First-principles data

In2Ga2S3Se (space group R3m) by LDA (remark: doubtful: it includes the strain energy of another functional's geometry) => formation energy per atom -0.6 eV per atom
CdZn3SeS3 (space group Amm2) by LDA => formation energy per atom -0.8 eV per atom
Ba₂CoGa (space group R3m) by HSE06 => formation energy per atom 0.1 eV per atom
Pb5C4Ge (space group I-4m2) by r2SCAN => formation energy per atom 1.2 eV per atom
ordered Cd₀.₂₅Hg₀.₅Zn₀.₂₅Te (space group Pm) by PET-OMAD-S+D3(BJ) (machine-learned potential) => formation energy per atom -0.2 eV per atom
ordered Cd₀.₇₅Zn₀.₂₅Te (space group Pm) by AM05 (remark: doubtful: it includes the strain energy of another functional's geometry) => formation energy per atom -0.4 eV per atom
Al₃NiRu₂ (space group Cmmm) by r2SCAN => formation energy per atom -0.8 eV per atom
BaIn2 (space group Fd-3m) by PBEsol => formation energy per atom -0.5 eV per atom
BiCuMg (space group C2/m) by PET-OMat-S (machine-learned potential) => formation energy per atom 0.0 eV per atom
Hg₃S₄Sn (space group P4̄3m) by PBEsol => formation energy per atom -0.2 eV per atom
CaCuSi₃ (space group I4mm) by r2SCAN => formation energy per atom -0.3 eV per atom
HfTaAg (space group P4/nmm) by mBEEF => formation energy per atom -0.1 eV per atom
AlCuIrPt (space group F4̄3m) by N12 => formation energy per atom -0.5 eV per atom
CdAlNO (space group Pmc21) by PBEsol => formation energy per atom -1.3 eV per atom
AgGaMgSSe₂ (space group P1) by PBEsol => formation energy per atom -0.7 eV per atom
Cl₆In₂Zr (space group P3̄m1) by r²SCAN+rVV10 => formation energy per atom -1.7 eV per atom
CuNiRhTa (space group I4̄m2) by RPA@r²SCAN => formation energy per atom -0.3 eV per atom
AuCl₂Rb₃ (space group Immm) by HSE06 => formation energy per atom -1.4 eV per atom
CaN₂O₈Sn (space group C2/m) by PBEsol => formation energy per atom -0.9 eV per atom
Cu₃Mg₂Sc₂ (space group R3̄m) by LDA (remark: doubtful: it includes the strain energy of another functional's geometry) => formation energy per atom -0.1 eV per atom
CaGe₈Mg₃ (space group R3̄m) by r2SCAN => formation energy per atom -0.2 eV per atom
BiCuO₂ (space group P6₃/mmc) by LAK (remark: doubtful: it includes the strain energy of another functional's geometry) => formation energy per atom -1.0 eV per atom
Hf₂Mo₃Nb (space group R3̄m) by LAK => formation energy per atom -0.1 eV per atom
ordered Al₀.₂₅In₀.₃₇₅Ga₀.₃₇₅N (space group P3m1) by HSE06 => formation energy per atom -0.5 eV per atom